DFT results

DFT-r2SCAN predicts that Mg2Ni2RhZn5 (P4/mbm, tetragonal) has a L* (CIELAB colour) of 77, a color coordinate a* of -2, a b* value of 7 and a CIE 1976 a,b chroma of 7. DFT-r2SCAN predicts that Sc8C4O (R-3m, rhombohedral) has a L* (CIELAB colour) of 67, a color coordinate a* of 5, a b* value of 6 and a CIE 1976 a,b chroma of 7. DFT-r2SCAN predicts that CaLaPdGe2 (C2/m, monoclinic) has a L* (CIELAB colour) of 74, a color coordinate a* of -2, a b* value of 2 and a CIE 1976 a,b chroma of 3. DFT-r2SCAN predicts that Ag6ZnIn2 (P42/mnm, tetragonal) has a L* (CIELAB colour) of 89, a color coordinate a* of 1, a b* value of 6 and a CIE 1976 a,b chroma of 6. DFT-r2SCAN predicts that Pu5Pt3 (P63/mcm) has a L* (CIELAB colour) of 81, a color coordinate a* of -1, a b* value of 4 and a CIE 1976 a,b chroma of 4. DFT-r2SCAN gives Hf2CuGa (Amm2, orthorhombic) a L* (CIELAB colour) of 73, a color coordinate a* of 4, a b* value of 9 and a CIE 1976 a,b chroma of 10. DFT-r2SCAN predicts that Zr4RuPd (Cmmm, orthorhombic) has a L* (CIELAB colour) of 81, a color coordinate a* of 0.00, a b* value of 3 and a CIE 1976 a,b chroma of 3. DFT-r2SCAN predicts that Rh2Ir2Cu (P-3m1, trigonal) has a L* (CIELAB colour) of 88, a color coordinate a* of 1, a b* value of 4 and a CIE 1976 a,b chroma of 4. DFT-r2SCAN predicts that Ca2MgPt4Ge3 (P-4m2, tetragonal) has a L* (CIELAB colour) of 79, a color coordinate a* of -1, a b* value of 15 and a CIE 1976 a,b chroma of 15. DFT-r2SCAN gives Cu2ZnAlSe4 (I-42m, tetragonal) a L* (CIELAB colour) of 43, a color coordinate a* of -1, a b* value of -11 and a CIE 1976 a,b chroma of 11. DFT-r2SCAN predicts that Sr5Ir6O18 (Im-3, cubic) has a L* (CIELAB colour) of 48, a color coordinate a* of -6, a b* value of -11 and a CIE 1976 a,b chroma of 13. DFT-r2SCAN gives CoNi2Rh (I4/mmm, tetragonal) a L* (CIELAB colour) of 86, a color coordinate a* of 0.00, a b* value of -1 and a CIE 1976 a,b chroma of 1. DFT-r2SCAN gives La3NiSn3Ge2 (P-62m) a L* (CIELAB colour) of 78, a color coordinate a* of 4, a b* value of -1 and a CIE 1976 a,b chroma of 4. DFT-r2SCAN gives CaPt3O4 (Pm-3n, cubic) a L* (CIELAB colour) of 67, a color coordinate a* of 0.00, a b* value of 10 and a CIE 1976 a,b chroma of 10. DFT-r2SCAN predicts that PaCuPO (P4/nmm) has a L* (CIELAB colour) of 74, a color coordinate a* of -4, a b* value of 1 and a CIE 1976 a,b chroma of 4. DFT-r2SCAN gives Mg4Pt15In (P4/mmm, tetragonal) a L* (CIELAB colour) of 85, a color coordinate a* of -4, a b* value of 0.00 and a CIE 1976 a,b chroma of 4. DFT-r2SCAN gives ScZr5C6 (C2/m, monoclinic) a L* (CIELAB colour) of 72, a color coordinate a* of 1, a b* value of 8 and a CIE 1976 a,b chroma of 8. DFT-r2SCAN predicts that YCu9Sn2 (P4/mbm) has a L* (CIELAB colour) of 84, a color coordinate a* of 0.00, a b* value of 1 and a CIE 1976 a,b chroma of 1. DFT-r2SCAN predicts that La2YMg3Ir2Pt (Amm2, orthorhombic) has a L* (CIELAB colour) of 79, a color coordinate a* of 0.00, a b* value of 0.00 and a CIE 1976 a,b chroma of 0.00. DFT-r2SCAN gives W5NiIr4 (P4/mmm, tetragonal) a L* (CIELAB colour) of 81, a color coordinate a* of 0.00, a b* value of 0.00 and a CIE 1976 a,b chroma of 0.00. DFT-r2SCAN gives Zr3InN (R-3c, rhombohedral) a L* (CIELAB colour) of 76, a color coordinate a* of -6, a b* value of -3 and a CIE 1976 a,b chroma of 6. DFT-r2SCAN predicts that PdAlO2 (R-3m, rhombohedral) has a L* (CIELAB colour) of 61, a color coordinate a* of 6, a b* value of -1 and a CIE 1976 a,b chroma of 6. DFT-r2SCAN gives NbAuZnGa (Pmmm, orthorhombic) a L* (CIELAB colour) of 71, a color coordinate a* of 1, a b* value of -2 and a CIE 1976 a,b chroma of 2. DFT-r2SCAN predicts that VSi (P213, cubic) has a L* (CIELAB colour) of 76, a color coordinate a* of 2, a b* value of 0.00 and a CIE 1976 a,b chroma of 2. DFT-r2SCAN predicts that Ag2Bi (Fd-3m, cubic) has a L* (CIELAB colour) of 84, a color coordinate a* of -2, a b* value of 4 and a CIE 1976 a,b chroma of 4. DFT-r2SCAN predicts that FeRuRhSi (F-43m, cubic) has a L* (CIELAB colour) of 78, a color coordinate a* of 2, a b* value of -3 and a CIE 1976 a,b chroma of 4. DFT-r2SCAN predicts that Y2TiRh4As3 (P-4m2, tetragonal) has a L* (CIELAB colour) of 76, a color coordinate a* of 1, a b* value of 0.00 and a CIE 1976 a,b chroma of 1. DFT-r2SCAN gives TaNbPdPt (P4mm, tetragonal) a L* (CIELAB colour) of 79, a color coordinate a* of -2, a b* value of 1 and a CIE 1976 a,b chroma of 3. DFT-r2SCAN predicts that ZrCu2P2 (Cmcm, orthorhombic) has a L* (CIELAB colour) of 78, a color coordinate a* of -1, a b* value of 3 and a CIE 1976 a,b chroma of 3. DFT-r2SCAN gives Sc2Cu6Zn (P-3m1, trigonal) a L* (CIELAB colour) of 81, a color coordinate a* of 4, a b* value of 11 and a CIE 1976 a,b chroma of 11. DFT-r2SCAN predicts that Ca2Pd2Au (Immm) has a L* (CIELAB colour) of 75, a color coordinate a* of 2, a b* value of 5 and a CIE 1976 a,b chroma of 5. DFT-r2SCAN predicts that YNiCu2 (Cmcm, orthorhombic) has a L* (CIELAB colour) of 82, a color coordinate a* of -3, a b* value of 4 and a CIE 1976 a,b chroma of 5.